[LDA] La2YO3 (P-3m1, No. 164), +2.4% biaxial strain parallel to (0001): electronic DOS in a window of about ±0.2 eV centered on the Fermi energy = 0.417 states/eV per atom, E_strained − E_unstrained = 10.34 meV per atom, avg. in-plane stress (+ = tension) = 4.810 GPa
[PBEsol] PtPdSi (F-43m, No. 216): electronic DOS in a window of about ±0.2 eV centered on the Fermi energy = 0.463 states/eV per atom, average Fermi velocity = 6.303 10⁵ m/s, direction-averaged ω_p = 6.643 eV, bulk resistivity × MFP, directional mean = 9.514 10⁻¹⁶ Ω m²
[vdW-DF-C09] In2S (Cmcm, No. 63), -4.5% biaxial strain parallel to (001): electronic DOS in a window of about ±0.2 eV centered on the Fermi energy = 0.235 states/eV per atom, E_strained − E_unstrained = 48.20 meV per atom, avg. in-plane stress (+ = tension) = -7.865 GPa
[OFR2] Sr2AuCu (Amm2): electronic DOS in a window of about ±0.2 eV centered on the Fermi energy = 0.562 states/eV per atom, average Fermi velocity = 5.000 10⁵ m/s